carbon-depositing step CH<sub>3</sub>NC* → CH<sub>3</sub>N* + C* on the (321) face of molybdenum
functional: rev-vdW-DF2
remark: not checked against measurements
reaction energy for separately adsorbed reactants and products: -0.62 eV

the reaction Ru(C2H5)(CO)2* → Ru(C2H5)(CO)* + CO* on Ru(10-15)
functional: r²SCAN+rVV10//rev-vdW-DF2
remark: this method puts whole depositions too far uphill
reaction energy for separately adsorbed reactants and products: -0.26 eV

formation of 2 CCC* from open-chain C6* on RuAl(100) with Al termination, chain-C6: a chain of bare carbon atoms
functional: RPBE//rev-vdW-DF2
remark: not checked against measurements
reaction energy for separately adsorbed reactants and products: 1.48 eV

MoONCl* → MoON* + Cl* on the Mo/N-terminated β-Mo<sub>2</sub>N(001) surface
functional: r²SCAN+rVV10//rev-vdW-DF2
remark: this method puts whole depositions too far uphill
reaction energy for separately adsorbed reactants and products: 0.35 eV

RhO(chd)* dissociation to RhO* + chd* on the (211) surface of rhodium, chd: 1,3-cyclohexadiene
functional: optB88-vdW//rev-vdW-DF2
remark: this method puts whole depositions too far uphill
reaction energy for separately adsorbed reactants and products: -0.58 eV

bare Cu(111), reaction MeSH → CH3S* + H* (by C-H scission; MeSH = methanethiol), 0.88 nm² cell
functional: r²SCAN+rVV10
remark: not checked against measurements
ΔE<sub>rxn</sub> (separated reactants → adsorbed products): -0.23 eV

reaction (MeCp)* → cyclo[C(CH2)CHCHCHCH]* + H* on Si-terminated PtSi(011) (axes b < a < c)
functional: rev-vdW-DF2
remark: not checked against measurements
reaction energy for separately adsorbed reactants and products: -0.71 eV

amorphous SiO<sub>2</sub> with 4.1 OH/nm², reaction O-H* + Ru(PhEt)(Et-chd) → O-Ru(Et-chd)(PhEt·H)* (Ru(PhEt)(Et-chd) = (1-ethyl-1,4-cyclohexadiene)(ethylbenzene)ruthenium), cell footprint 1.45 nm²
functional: HSE06-D3(BJ)//r²SCAN+rVV10
remark: not checked against measurements; one patch of a glass that a learned potential made; the slab has a lower form
ΔE<sub>rxn</sub> (separated reactants → adsorbed products): -0.90 eV

reaction Ti(N(CH3)2)(NH2)(Cp)* → Ti(N(CH3)2)(Cp)* + NH2* on N/Ti-terminated TiN(100)
functional: r²SCAN+rVV10//rev-vdW-DF2
remark: this method puts whole depositions too far uphill
reaction energy for separately adsorbed reactants and products: 1.08 eV

bare Pt(111), reaction Hf(NMe2)4 → C8H23HfN4* + H* (by C-H scission; Hf(NMe2)4 = tetrakis(dimethylamido)hafnium) at a full inhibitor layer of ethanol (bound by EtOH → C2H5O* + ½ H2; 4.2 per nm²), less one molecule per cell,, 1.67 nm² cell
functional: r²SCAN+rVV10
remark: not checked against measurements
ΔE<sub>rxn</sub> (separated reactants → adsorbed products): -2.31 eV

H-transfer step from adsorbed CH<sub>3</sub>CH<sub>2</sub>CH<sub>2</sub> to the Ir(211) surface, CH<sub>3</sub>CH<sub>2</sub>CH<sub>2</sub>* → CH<sub>3</sub>CHCH<sub>2</sub>* + H*
functional: rev-vdW-DF2
remark: not checked against measurements
reaction energy for separately adsorbed reactants and products: -0.74 eV

CH<sub>3</sub>N(ads) → CH<sub>2</sub>N(ads) + H(ads) on Al-terminated γ-TiAl(110)
functional: rev-vdW-DF2
remark: not checked against measurements
reaction energy for separately adsorbed reactants and products: -0.18 eV

amorphous Al2O3 with 7.2 OH per nm², reaction InMe3 → InMe2* + Me* (InMe3 = trimethylindium), 1.11 nm² cell
functional: ωB97M-V//r²SCAN+rVV10
remark: not checked against measurements; one patch of a glass that a learned potential made; the slab has a lower form
ΔE, separated reactants → adsorbed products, annealed surface: -1.54 eV

reaction Ni(tmeda)Cl2* → Ni(CH3N(CH2)CH2CH2N(CH3)CH3)Cl2* + H* on Ni/Si-terminated NiSi(111), tmeda: tetramethylethylenediamine
functional: rev-vdW-DF2
remark: this method puts whole depositions too far uphill
reaction energy for separately adsorbed reactants and products: -1.69 eV

(110) NiAl with 9.7 F nm⁻² on its terrace, etch step *AlF2 + *F → AlF3(g) (the Al is an adatom, and takes F from the terrace), simulation cell with a 0.92 nm² cross-section parallel to the surface
functional: r²SCAN+rVV10
remark: not checked against measurements
reaction energy to the most stable adsorbed product state found: -0.99 eV

Ge(100)-(2×1) with two H per dimer, one on each dimer atom, reaction Ge-H* + SiH2Cl2 → Ge-Cl* + SiH3Cl, cell footprint 1.28 nm²
functional: HSE06-D3(BJ)//r²SCAN+rVV10
remark: not checked against measurements
ΔE<sub>rxn</sub> (separated reactants → adsorbed products): -0.28 eV
ΔE, separated reactants → separated products: 0.11 eV
desorption energy E<sub>des</sub> of the gas-phase product: 0.38 eV